Simulation summary

The (10-10) surface of w-BN in P63mc (8.9 Å film) was studied in revPBE (remark: doubtful: it includes the strain energy of another functional's geometry), where its surface energy equals 1.8 J/m2.